First-principles data

Formula; Symmetry; Method; Maximum local magnetic moment [μ_B]; Magnetisation μ0M [T]; E(lowest non-FM order) − E(FM) [meV per magnetic atom]
SnCuCoHf; F-43m, No. 216; DFT (r2SCAN); 0.84; 0.00; -31.9
V3Sc4FeO16; P-4m2, No. 115; r2SCAN+U; 2.32; 0.00; -2